{"formula": "SnTi2O6", "sg": "P42/mnm, tetragonal", "xc": "r²SCAN", "surface energy weighted by Wulff facet area fractions [J/m2]": 0.95, "dominant facet family's share of the equilibrium crystal shape (ECS) area [%]": 66, "degree of flatness of the equilibrium particle shape": 1, "particle elongation (Gibbs–Wulff construction)": 1.74, "Wadell sphericity of the Wulff polyhedron": 0.852, "formation energy of a 5 nm nanoparticle [eV/atom]": -2.710}
{"formula": "B2 OsHf", "xc": "r²SCAN", "surface energy weighted by Wulff facet area fractions [J/m2]": 2.95, "dominant facet family's share of the equilibrium crystal shape (ECS) area [%]": 53.6, "degree of flatness of the equilibrium particle shape": 1, "particle elongation (Gibbs–Wulff construction)": 1, "Wadell sphericity of the Wulff polyhedron": 0.97, "formation energy of a 5 nm nanoparticle [eV/atom]": -0.384}